Calculated properties

1. Ca7Ge3N2 (No. 65): r²SCAN L* 67, a* coordinate in CIELAB color space -1, CIE b* -2, colour coordinate C* (CIELAB) 2